DFT results

With r²SCAN+rVV10, we obtain for the reaction O-H* + Co(iPr-amd)2 → O-Co(iPr-amd)* + HiPr-amd (Co(iPr-amd)2 = bis(N,N'-diisopropylacetamidinato)cobalt) on amorphous SiO2 with 4.1 OH per 100 Å² of surface (1.45 nm² cell) (remark: this method missed its lab check on barriers; from a constrained structure, not a true saddle; one patch of a glass that a learned potential made; the slab has a lower form) a surface reaction barrier starting from the adsorbed state of 0.51 eV and an apparent activation energy relative to the separated reactants of -1.00 eV.